DFT results

compound; symmetry; system; functional; remark; result; experimental value
K2MgZnF6; Fm-3m; -; PBE0@PBE; -; computed energy band gap 9.14 eV; -
cubic carbon (C); Fd3̄m; -2.4% uniaxial deformation along [111]; DFT-PBEsol; without LO-TO splitting; ω_max(Γ) 1380 1/cm; unstrained C (diamond, Fd-3m): highest zone-centre phonon = 1332 cm⁻¹ (single crystal, Raman)
Zr3Ge; Pm-3m; on the lattice of Ti3Ge; vdW-DF-C09; -; "electronic DOS in a window of about ±0.2 eV centered on the Fermi energy 1.004 states/eV per atom; mean carrier speed at the Fermi energy 4.308 10⁵ m/s"; -
tetragonal CuGa₂AsS₂; I4̄m2; +2% uniaxial deformation along [100]; PET-MAD-S 1.6+D3(BJ) (machine-learned potential); without LO-TO splitting; ω_max(Γ) 336 1/cm; -
tetragonal Ti₈In; I4/mmm; -; DFT (LDA); -; electronic DOS in a window of about ±0.2 eV centered on the Fermi energy 1.305 states/eV per atom; -
monoclinic ordered Cd₀.₅Hg₀.₅S; C2; (010) biaxial strain, ε = +1.2%; DFT (r2SCAN); -; "energy difference ΔE with respect to the unstrained lattice 1.469 meV atom⁻¹; average of the two in-plane principal stresses (tension taken as positive) 0.859 GPa"; -
monoclinic AuAg₂; C2/m; -2.25% (001) biaxial strain, out-of-plane dimension fixed; DFT-PBEsol; without LO-TO splitting; ω_max(Γ) 193 1/cm; -
tetragonal K₂MoF₅; P4/mmm; -; hybrid DFT (HSE06); "not the ground state; doubtful: two programs disagree under PBEsol"; "average nearest-neighbor distance 2.271 Å; lattice constant c 4.078 Å; mean distance between the potassium site and the 10 closest atoms 3.020 Å"; -
WMoPt2Al4; Pmmm; -; DFT (r2SCAN); -; E_form -0.40 eV per atom; -
orthorhombic GeSi₁₁; Pmm2; -; GFN1-xTB (tight binding); -; "longitudinal acoustic velocity (polycrystalline average) 7.770 km/s; isotropic aggregate VS 4.376 km/s; elastic-constant Debye temperature TD 515.9 K"; -
SrAuIn2Ge; I4mm; -; SevenNet-l3i5 (machine-learned potential); without LO-TO splitting; ω_max(Γ) 172 1/cm; -
Ac4N2O3; C2/m; -; hybrid DFT (HSE06); doubtful: it includes the strain energy of another functional's geometry; E_form -2.28 eV per atom; -
KNaLiAs; R3m; -; DFT-PBEsol; -; atomic volume 27.6 Å³/atom; -
tetragonal ordered Mg₀.₅Zn₀.₅O; P4/mmm; -; HSE06+BSE; -; BSE refractive index at 589 nm 2.035; -
orthorhombic Hf₂CoSn₃; Cmmm; -; SevenNet-0 (machine-learned potential); without LO-TO splitting; ω_max(Γ) 203 1/cm; -
Cd4SSe3; Pmn21; -; r2SCAN+SOC; -; computed energy band gap 1.12 eV; -